{"formula": "Ti_5/1T-HfS2 (monolayer)", "case": "lowest form found, unreacted with the surface", "xc": "rev-vdW-DF2", "remark": "the same calculation in r2SCAN+rVV10 missed its lab check", "energy gain per atom on clustering of isolated adatoms (positive if clustering is favourable) [eV]": -0.15, "energy required to detach a single atom from the cluster onto the bare surface as an isolated adatom [eV]": 0.15, "formation energy per atom relative to the bulk metal [eV]": 0.85, "per-atom atomisation energy of the adsorbed cluster into gas-phase atoms, leaving the clean slab [eV]": 4.54, "fragmentation energy into adsorbed clusters of 3 and 2 atoms [eV]": -0.55}
{"formula": "Ir 2-atom cluster on dimerized Ge(100)-(2×1) carrying a single H on every dimer atom", "case": "lowest form found, including any reaction with the surface", "xc": "rev-vdW-DF2", "remark": "the same calculation in r2SCAN+rVV10 missed its lab check; may include a change of the surface itself; it reacts with the surface, and a lower structure may well be missing", "energy gain per atom on clustering of isolated adatoms (positive if clustering is favourable) [eV]": 0.80, "formation energy per atom relative to the bulk metal [eV]": 1.24, "per-atom atomisation energy of the adsorbed cluster into gas-phase atoms, leaving the clean slab [eV]": 6.47}
{"formula": "Cu_6/1T-SnS2 (monolayer)", "case": "lowest form found, unreacted with the surface", "xc": "r2SCAN+rVV10", "remark": "this method missed its lab check; a larger cell may hold a lower, longer shape; rests on an intact structure that is metastable against reacting with the surface", "energy gain per atom on clustering of isolated adatoms (positive if clustering is favourable) [eV]": -0.19, "energy required to detach a single atom from the cluster onto the bare surface as an isolated adatom [eV]": 0.08, "formation energy per atom relative to the bulk metal [eV]": 1.16, "per-atom atomisation energy of the adsorbed cluster into gas-phase atoms, leaving the clean slab [eV]": 2.98, "fragmentation energy into adsorbed clusters of 4 and 2 atoms [eV]": 0.58}
{"formula": "Al6 cluster adsorbed on Si(111) with 1 ML H (H to top Si atom ratio of 1:1)", "case": "lowest form found, unreacted with the surface", "xc": "r2SCAN+rVV10", "remark": "this method missed its lab check; a larger cell may hold a lower, longer shape; rests on an intact structure that is metastable against reacting with the surface; the heaped form may be barely stable, or a saddle", "energy gain per atom on clustering of isolated adatoms (positive if clustering is favourable) [eV]": 1.38, "energy required to detach a single atom from the cluster onto the bare surface as an isolated adatom [eV]": 2.45, "formation energy per atom relative to the bulk metal [eV]": 1.54, "per-atom atomisation energy of the adsorbed cluster into gas-phase atoms, leaving the clean slab [eV]": 2.20, "fragmentation energy into adsorbed clusters of 4 and 2 atoms [eV]": 2.87, "fragmentation energy into adsorbed clusters of 3 and 3 atoms [eV]": 3.76}
{"formula": "supported Ir_5 cluster on bare β-phase Si3N4(0001)", "case": "lowest form found, unreacted with the surface", "xc": "r2SCAN+rVV10", "remark": "this method missed its lab check; the surface is metastable, as it has a lower form; the flat form isn't level", "energy gain per atom on clustering of isolated adatoms (positive if clustering is favourable) [eV]": 0.17, "energy required to detach a single atom from the cluster onto the bare surface as an isolated adatom [eV]": -0.19, "formation energy per atom relative to the bulk metal [eV]": 1.40, "per-atom atomisation energy of the adsorbed cluster into gas-phase atoms, leaving the clean slab [eV]": 6.18, "fragmentation energy into adsorbed clusters of 3 and 2 atoms [eV]": -1.31}
{"formula": "Au_4 cluster on the clean distorted cubic TaN(100) surface", "case": "lowest form found, unreacted with the surface", "xc": "r2SCAN+rVV10", "remark": "this method missed its lab check; a larger cell may hold a lower, longer shape; the slab's magnetism may be an artefact; a soft, vacancy-free slab, unlike the real crystal", "energy gain per atom on clustering of isolated adatoms (positive if clustering is favourable) [eV]": 0.21, "energy required to detach a single atom from the cluster onto the bare surface as an isolated adatom [eV]": 0.30, "formation energy per atom relative to the bulk metal [eV]": 0.34, "per-atom atomisation energy of the adsorbed cluster into gas-phase atoms, leaving the clean slab [eV]": 3.48, "fragmentation energy into adsorbed clusters of 2 and 2 atoms [eV]": 0.37}
{"formula": "Ni_5 on the (101) face of α-cristobalite SiO2, single silanol number 4.9 OH/nm²", "case": "lowest form found, unreacted with the surface", "xc": "DFT-PBEsol", "remark": "the same calculation in r2SCAN+rVV10 missed its lab check; may include a change of the surface itself; rests on an intact structure that is metastable against reacting with the surface; the program warned about an electronic state; a cluster changed between flat and heaped in this method", "energy gain per atom on clustering of isolated adatoms (positive if clustering is favourable) [eV]": 1.09, "energy required to detach a single atom from the cluster onto the bare surface as an isolated adatom [eV]": 1.63, "formation energy per atom relative to the bulk metal [eV]": 2.34, "per-atom atomisation energy of the adsorbed cluster into gas-phase atoms, leaving the clean slab [eV]": 3.12, "fragmentation energy into adsorbed clusters of 3 and 2 atoms [eV]": 2.89}
{"formula": "a 5-atom Rh cluster on Ru(0001)", "case": "lowest form found, unreacted with the surface", "xc": "DFT-PBEsol", "remark": "the same calculation in r2SCAN+rVV10 missed its lab check", "energy gain per atom on clustering of isolated adatoms (positive if clustering is favourable) [eV]": 0.49, "formation energy per atom relative to the bulk metal [eV]": 0.48, "per-atom atomisation energy of the adsorbed cluster into gas-phase atoms, leaving the clean slab [eV]": 6.20, "fragmentation energy into adsorbed clusters of 3 and 2 atoms [eV]": 1.09}
{"formula": "a 2-atom Cu cluster on Ta(110)", "case": "lowest form found, unreacted with the surface", "xc": "RPBE", "remark": "the same calculation in r2SCAN+rVV10 missed its lab check", "energy gain per atom on clustering of isolated adatoms (positive if clustering is favourable) [eV]": 0.02, "energy required to detach a single atom from the cluster onto the bare surface as an isolated adatom [eV]": 0.03, "formation energy per atom relative to the bulk metal [eV]": -0.24, "per-atom atomisation energy of the adsorbed cluster into gas-phase atoms, leaving the clean slab [eV]": 3.27}
{"formula": "a 3-atom Cu cluster on bare CoSi2(111), ending in a Si-Co-Si trilayer", "case": "lowest form found, unreacted with the surface", "xc": "RPBE", "remark": "the same calculation in r2SCAN+rVV10 missed its lab check", "energy gain per atom on clustering of isolated adatoms (positive if clustering is favourable) [eV]": -0.44, "formation energy per atom relative to the bulk metal [eV]": -0.16, "per-atom atomisation energy of the adsorbed cluster into gas-phase atoms, leaving the clean slab [eV]": 3.20}
{"formula": "2-atom gold cluster on the (111) surface of platinum", "case": "lowest form found, unreacted with the surface", "xc": "r2SCAN+rVV10", "remark": "this method missed its lab check; the program warned about an electronic state", "energy gain per atom on clustering of isolated adatoms (positive if clustering is favourable) [eV]": 0.08, "energy required to detach a single atom from the cluster onto the bare surface as an isolated adatom [eV]": 0.17, "formation energy per atom relative to the bulk metal [eV]": 0.38, "per-atom atomisation energy of the adsorbed cluster into gas-phase atoms, leaving the clean slab [eV]": 3.44}
{"formula": "α-Al2O3(0001)-supported Ta_5 cluster (bare support)", "case": "lowest form found, unreacted with the surface", "xc": "r2SCAN+rVV10", "remark": "this method missed its lab check; the flat form isn't level", "energy gain per atom on clustering of isolated adatoms (positive if clustering is favourable) [eV]": 2.07, "energy required to detach a single atom from the cluster onto the bare surface as an isolated adatom [eV]": 2.71, "formation energy per atom relative to the bulk metal [eV]": 2.43, "per-atom atomisation energy of the adsorbed cluster into gas-phase atoms, leaving the clean slab [eV]": 5.87, "fragmentation energy into adsorbed clusters of 3 and 2 atoms [eV]": 3.83}